Simulation summary

Formula; Case; Theory; Remark; Shortest nonbonded distance from adsorbate Ru to surface Ge [Å]; Largest change in Ru-O bond length on adsorption [Å]
RuO4 on the 2×1 reconstructed Ge(100) surface terminated by one H per dimer atom; coverage 0.78 per nm², intact; r2SCAN+rVV10; "the gap nearly closes, so it's sensitive to the cell and method; at best metastable, as a reacted form is lower in r2SCAN+rVV10"; 3.81; 0.022